| formula | case | method | remark | result |
|---|---|---|---|---|
| GeO2 in the amorphous state | one HF molecule, at the limiting aperture of a single model cell, centered 1.33 Å from the closest atom of the undeformed glass, with a nearest contact of 1.31 Å from diffusant H to network O | r2SCAN on r2SCAN+rVV10 geometries | not checked against measurements; a learned potential made the glass; the gas reacts beyond the saddle; one of the path's saddles is unconfirmed, so the barrier may be too low | barrier to permeation (highest point of the easiest path through the glass, relative to the free gas) 0.31 eV; barrier to diffusion (highest point of the easiest path through the glass, relative to the lowest site) 0.80 eV |
| amorphous GeS2 | one HF molecule | r2SCAN on r2SCAN+rVV10 geometries | not checked against measurements; a learned potential made the glass | barrier to permeation (highest point of the easiest path through the glass, relative to the free gas, median over 5 cells) 0.03 eV; barrier to diffusion (highest point of the easiest path through the glass, relative to the lowest site, median over 5 cells) 0.39 eV |
| amorphous Ga2O3 | one Kr atom, at one cell's bottleneck, in a ring of 6 Ga and 6 O atoms, centred 1.23 Å from the nearest atom of the undisturbed glass, closest contact Kr to O 2.53 Å | r2SCAN on r2SCAN+rVV10 geometries | not checked against measurements; a learned potential made the glass; bonds of the glass change; a lower path may be missing | barrier to permeation (highest point of the easiest path through the glass, relative to the free gas) 5.95 eV; barrier to diffusion (highest point of the easiest path through the glass, relative to the lowest site) 4.05 eV |
| glassy SiO_x at x = 1.5 (Si44O66 structural model) | one triplet O2 molecule, at one cell's bottleneck, in a ring of 7 Si and 5 O atoms, centred 2.14 Å from the nearest atom of the undisturbed glass, closest contact O to O 2.55 Å | r2SCAN on r2SCAN+rVV10 geometries | not checked against measurements; the glass is a bond-switching model; the search can miss sites where the gas takes an electron or reacts | barrier to permeation (highest point of the easiest path through the glass, relative to the free gas) 0.77 eV; barrier to diffusion (highest point of the easiest path through the glass, relative to the lowest site) 0.85 eV |
| Zr2Al2O7 in the amorphous state | one Ne atom, at one cell's bottleneck, in a ring of 4 Al, 2 Zr and 6 O atoms, centred 1.69 Å from the nearest atom of the undisturbed glass, closest contact Ne to O 2.23 Å | PBE0-D3(BJ) on r2SCAN+rVV10 geometries | not checked against measurements; a learned potential made the glass; bonds of the glass change | barrier to permeation (highest point of the easiest path through the glass, relative to the free gas) 2.53 eV; barrier to diffusion (highest point of the easiest path through the glass, relative to the lowest site) 1.69 eV |
| As2Se3 in the amorphous state | one H2O molecule | r2SCAN+rVV10 | not checked against measurements; a learned potential made the glass; in some cells one of the path's saddles is unconfirmed, so the barrier may be too low, or a lower path may be missing | barrier to permeation (highest point of the easiest path through the glass, relative to the free gas, median over 5 cells) 0.25 eV; barrier to permeation with zero-point energy (highest point of the easiest path through the glass, relative to the free gas, median over 5 cells) 0.32 eV; barrier to diffusion (highest point of the easiest path through the glass, relative to the lowest site, median over 5 cells) 0.84 eV; barrier to diffusion with zero-point energy (highest point of the easiest path through the glass, relative to the lowest site, median over 5 cells) 0.83 eV |
| amorphous Y2Si2O7 | one N2 molecule, at one cell's bottleneck, in a ring of 4 Y, 2 Si and 6 O atoms, centred 1.15 Å from the nearest atom of the undisturbed glass, closest contact N to O 2.32 Å | rev-vdW-DF2 on r2SCAN+rVV10 geometries | not checked against measurements; a learned potential made the glass; bonds of the glass change; a lower path may be missing | barrier to permeation (highest point of the easiest path through the glass, relative to the free gas) 3.24 eV; barrier to diffusion (highest point of the easiest path through the glass, relative to the lowest site) 2.63 eV |
| TiSi2O6 in the amorphous state | one Ne atom, at one cell's bottleneck, in a ring of 3 Ti, 4 Si and 7 O atoms, centred 2.22 Å from the nearest atom of the undisturbed glass, closest contact Ne to O 2.40 Å | PBE0-D3(BJ) on r2SCAN+rVV10 geometries | not checked against measurements; a learned potential made the glass | barrier to permeation (highest point of the easiest path through the glass, relative to the free gas) 0.53 eV |